Calculations on an ordered alloy with N on 1 of 8 As sites in GaAs (space group F-43m) (neutral Ga8As7N cell of symmetry F-43m, in tension along [111], other stresses relaxed) with r2SCAN (remark: the structure may change to another form before the highest stress) yield a volume change (at 6.6% tensile strain) of 5.1 %, a volume change (at 9.1% tensile strain) of 7.2 %, a volume change (at 11.6% tensile strain) of 9.2 %, a volume change (at 14.1% tensile strain) of 11.3 %, a volume change (at 16.6% tensile strain) of 13.4 % and a volume change (at 19.1% tensile strain) of 15.7 %.

Calculations on germanium(IV) nitride (Ge3N4) (space group P63/m) (β-Si3N4-type phase, tensile loading in the [10-10] direction, all other stresses zero) with r2SCAN yield a volume change (at 15% tensile strain) of 6.2 %, a volume change (at 17.5% tensile strain) of 7.3 %, a volume change (at 20% tensile strain) of 8.4 % and a volume change (at 22.5% tensile strain) of 9.8 %.

With r2SCAN, we obtain for titanium disilicide (TiSi2) (space group Fddd) (C54 structure, b < a < c, uniaxial strain perpendicular to (010), in-plane lattice parameters fixed) a volume change (at 1.2% tensile strain) of 1.2 %, a volume change (at 3% tensile strain) of 3.0 %, a volume change (at 6% tensile strain) of 6.0 %, a volume change (at 9% tensile strain) of 9.0 %, a volume change (at 12% tensile strain) of 12.0 % and a volume change (at 15% tensile strain) of 15.0 %.

With r2SCAN, we obtain for nickel germanide (NiGe) (space group Pnma) (MnP-type phase, lattice parameters b < a < c, shear deformation in the (101)[010] system with relaxation of the other stresses) a volume change (at 1.4% shear strain) of 0.0 %, a volume change (at 3.5% shear strain) of 0.1 %, a volume change (at 7% shear strain) of 0.6 %, a volume change (at 8.8% shear strain) of 0.9 % and a volume change (at 10.5% shear strain) of 1.4 %.

With r2SCAN, we obtain for NaCl (space group Fm-3m) (in tension along [100], other stresses relaxed) a volume change (at 1% tensile strain) of 0.7 %, a volume change (at 2.5% tensile strain) of 1.7 %, a volume change (at 5% tensile strain) of 3.5 %, a volume change (at 7.5% tensile strain) of 5.3 %, a volume change (at 8.1% tensile strain) of 5.8 % and a volume change (at 8.8% tensile strain) of 6.3 %.

With r2SCAN, we obtain for copper dialuminide (CuAl2) (space group I4/mcm) (C16 phase, under uniaxial tensile stress along [001]) a volume change (at 1% tensile strain) of 0.5 %, a volume change (at 2.5% tensile strain) of 1.3 %, a volume change (at 5% tensile strain) of 2.5 %, a volume change (at 5.6% tensile strain) of 2.7 %, a volume change (at 6.2% tensile strain) of 2.9 % and a volume change (at 6.9% tensile strain) of 2.9 %.

With r2SCAN, we obtain for cerium dioxide (CeO2) (space group Fm-3m) (fluorite structure, uniaxial tension along [100], all other stress components relaxed) (remark: run without spin, though a magnetic state lies lower at the highest stress; past the first instability in r2SCAN) a volume change (at 7.5% tensile strain) of 4.3 %, a volume change (at 10% tensile strain) of 5.8 %, a volume change (at 12.5% tensile strain) of 7.5 %, a volume change (at 15% tensile strain) of 9.1 %, a volume change (at 17.5% tensile strain) of 10.9 % and a volume change (at 20% tensile strain) of 12.8 %.

With r2SCAN, we obtain for scandium trialuminide (Al3Sc) (space group Pm-3m) (L1_2 structure, at 4 GPa hydrostatic pressure, uniaxial tension along [111], other stresses relaxed, stress and strain measured from the pressurized state) (remark: past the first instability in r2SCAN) a volume change (at 32.5% tensile strain) of 27.1 %.

With r2SCAN, we obtain for CuPd (space group Pm-3m) (in tension along [100], other stresses relaxed) a volume change (at 1% tensile strain) of 0.1 % and a volume change (at 2.5% tensile strain) of 0.2 %.

With r2SCAN, we obtain for ordered Si-for-N substitution (1 per 8 N sites) in titanium mononitride (TiN) (space group Fm-3m) (neutral Ti8N7Si cell of symmetry Fm-3m, in tension along [100], other stresses relaxed) a volume change (at 15% tensile strain) of 10.1 %, a volume change (at 17.5% tensile strain) of 11.8 % and a volume change (at 20% tensile strain) of 13.5 %.